Task: estimate the r²SCAN result for C_O near the a-SiO2/a-InGaZnO4 interface (2.5 Å from interface 2 on the amorphous InGaZnO4 side) (remark: one site in one model; a metastable level in HSE06; the glass itself may hold the carrier; includes a wider rearrangement of the stack; an unsure charge correction; its depth differs with its charge; the same calculation in HSE06 missed its lab check).
Answer: +3/+2 CTL referenced to the VBM of amorphous InGaZnO4 0.96 eV

Task: estimate the HSE result for Zn_Al near the a-Al2O3/a-InGaZnO4 interface (d = 0.4 Å from interface 2 into a-Al2O3, local coordination 4 × O) (remark: one site in one model; a metastable level; not converged with the cell's size; this method missed its lab check).
Answer: 0/-1 CTL referenced to the VBM of amorphous InGaZnO4 1.14 eV, E_CBM(a-InGaZnO4) − ε(0/-1) 1.49 eV, 0/-1 CTL referenced to the VBM of amorphous Al2O3 0.99 eV and E_CBM(a-Al2O3) − ε(0/-1) 4.45 eV